DFT results

ordered CdS0.5Se0.5 (P4/mmm), neutral point defect Se_S, relative to the pure elements, supercell of 32 atoms / PBE+D4 / defect formation enthalpy ΔHf 0.3 eV
ordered Ta0.75Nb0.25C (P-6m2), neutral point defect V_Ta (site 2 of 2), supercell of 32 atoms / DFT (r2SCAN) (remark: doubtful) / density of states within about 0.4 eV of the Fermi energy 0.280 states/eV per atom
Sb2SeTe2 (R3m), freestanding sheet, 3 layers thick / PBE+D3(BJ) / average nearest-neighbor distance 2.948 Å / thickness between the outermost atoms 26.75 Å / average interlayer spacing 9.755 Å
ordered Sn0.25Si0.625Ge0.125 (P3m1) / PW91 (remark: doubtful: it includes the strain energy of another functional's geometry) / E_form 0.1 eV/atom
tetragonal SrTiO3 (I4/mcm), (100) surface, 11.0 Å film / rev-vdW-DF2 (remark: doubtful: it includes the strain energy of another functional's geometry) / E_surf 1.3 J/m2
InAlAsSb (R3m), (11-20)-oriented surface, 5.8 Å thick / DFT (PBEsol) (remark: doubtful: the cell's symmetry or starting geometry may have kept it from a lower structure) / E_surf 0.6 J/m2
Cs8N2BrCl (F-43m) / PBE0 / theoretical electronic band gap 0.5 eV
rhenium (Re) (P63/mmc) / DFT (PBE) / density of states within about 0.2 eV of the Fermi energy 0.732 states/eV per atom / average Fermi velocity 5.252 10⁵ m/s